First-principles data

- CuPt<sub>3</sub>Al<sub>8</sub> (Pm-3m): MACE-MPA-0 (machine-learned potential) enthalpy of formation -0.72 eV/atom
- ZnLa<sub>2</sub>SiO<sub>6</sub> (R-3): PBEsol B<sub>0</sub> 182 GPa
- AlSb (F-43m), at 1 GPa: r2SCAN theoretical E<sub>g</sub>^dir 2.150 eV; vs measured: AlSb (zincblende, F-43m) at ambient pressure: smallest direct gap 2.3 eV (295 K, critical point E0, electroreflectance)
- zinc-blende MgSe, applied [001]–[110] shear of +3.6%: SCAN0 theoretical E<sub>g</sub>^dir 4.527 eV; vs measured: unstrained MgSe (zincblende, F-43m): band gap 4.0 eV
- ReB<sub>2</sub> (R-3m), (10-10) biaxial strain, ε = -0.8%: PBEsol (remark: without LO-TO splitting) highest-frequency Γ mode without LO–TO splitting 901 cm-1
- MgAgP (P4/nmm): PBEsol B<sub>0</sub> 88 GPa
- PtS (P42/m), +1.5% biaxial strain in the (001) plane, other dimensions held: HISS+SOC theoretical E<sub>g</sub>^dir 1.838 eV, E<sub>strain</sub> 8.472 meV per atom, average in-plane stress (tensile positive) 5.149 GPa; vs measured: unstrained PtS (tetragonal, B17, P42/mmc): optical gap 0.8 eV (polycrystal)
- Cu3Au-type HfPt<sub>3</sub>: r2SCAN density of states within about 0.4 eV of the Fermi energy 0.098 states/eV per atom, ω<sub>max</sub>(Γ) of the simulation cell 189.1 cm-1
- ordered WGe<sub>0.5</sub>Si<sub>1.5</sub> (P4/mmm): r2SCAN atomic volume 13.8 Å3/atom
- HgInGaTe<sub>4</sub> (I-4): PBEsol Debye temperature derived from elastic moduli 165.1 K
- Si2CN4 (Aea2): PET-MAD-S 1.6 (machine-learned potential) atomic volume 13.2 Å3/atom
- Pd<sub>6</sub>Cu<sub>2</sub>AuZn<sub>3</sub> (Cmmm): r2SCAN enthalpy of formation -0.39 eV/atom